r²SCAN run on IrPtNi4Al6 (space group P1, no. 1), Hg(Al) defect (site 4 of 6), 1 in every 18 substituted finished: substitution energy = 2.51 eV
OFR2 run on LaPdNi4 (space group Cmmm) finished: density of states within about 0.4 eV of the Fermi level = 1.119 states/eV per atom, spin polarisation near the Fermi level = -34.71 %, largest spin moment on one atom = 0.386 μB